Calculated properties

Ti3AuC (Pm-3m), neutral native Au interstitial (Au_{i}), 40-atom host supercell by DFT (PBEsol) -> density of states within about 0.4 eV of the Fermi level 0.760 states/eV per atom